Crystal & Space group & Functional & Shear modulus [GPa] & Elastic modulus [GPa] \\
\hline
Zn2SeS & P-4m2 & r2SCAN+rVV10 & 32 & 85 \\
Ba$_{2}$ScSbO$_{6}$ & Fm$\bar{3}$m & r²SCAN & 101 & 248 \\
TaWMo & Fmm2 & r²SCAN & 106 & 280 \\
Gd$_{2}$Mn$_{2}$C$_{3}$ & C2/m & r²SCAN & 72 & 183 \\
Na$_{2}$Zn$_{2}$O$_{3}$ & P2$_{1}$/c & r²SCAN & 34 & 89 \\
ScRhSi$_{2}$ & Pnma & r²SCAN & 94 & 233 \\
TiMo$_{3}$ & Immm & r²SCAN & 86 & 230 \\
Ba2GeP2 & P21/c & r2SCAN+rVV10 & 26 & 65 \\
Li$_{2}$ZrCl$_{6}$ & P$\bar{3}$1m & r2SCAN+rVV10 & 11 & 27 \\
HfGaGe & Cmcm & r²SCAN & 76 & 188 \\
Zn$_{6}$VO$_{4}$(PO$_{4}$)$_{3}$ & P1 & r²SCAN & 24 & 58 \\
Nb6AlSn & Pm-3 & r²SCAN & 46 & 125 \\
BaCu$_{2}$O$_{4}$ & I4$_{1}$/a & r2SCAN+U & 31 & 85 \\
Pd$_{2}$InSe$_{3}$ & P$\bar{3}$m1 & r2SCAN+rVV10 & 26 & 68 \\
Sc5Rh4Si6 & Immm & r2SCAN+rVV10 & 74 & 189 \\
Zr2NiAl3 & R-3m & r²SCAN & 95 & 230 \\